DFT results

With LDA, we obtain for the anti-CdI2-type dititanium oxide(101̄0) surface (5.2 Å thick) a work function of 3.39 eV.
Calculations on the α-TiPt(001) surface (14.5 Å thick) with PBEsol yield a density of states within about 0.2 eV of the Fermi level of 1.009 states/eV per atom.
With PBE, we obtain for In_{Ga} (site 1 of 2) in Al2 Ga1 N3 (Pm) (1 in every 4 substituted) a lattice constant a of 5.498 Å, a lattice constant b of 3.177 Å, a lattice constant c of 7.781 Å, a mean distance from the doped site to its 4 nearest neighbours of 2.111 Å and a change in volume per atom of 2.835 %.
Calculations on the Al1 Ga1 O3(112̄0) surface (R3c) (4.9 Å thick) with PBEsol+D3(BJ) (remark: doubtful: it includes the strain energy of another functional's geometry) yield a surface energy of 2.28 J/m2.